Compound & Symmetry & System & Method & Remark & Result \\
\hline
TaScPb2O6 & Pmm2 & point defect Cl_O (site 3 of 5), dopant: Cl, 16.7% & PBE0 & doubtful: the moment doesn't fit the electron count, so bands are partly filled on this k-mesh & computed E_LUMO − E_HOMO 0.000 eV; total spin magnetic moment of the cell 0.750 μ_B; maximum site-projected spin moment 0.140 μ_B \\
HInO2 & P213 & point defect V_In^0, supercell of 64 atoms & optB86b-vdW & - & computed E_LUMO − E_HOMO 0.758 eV \\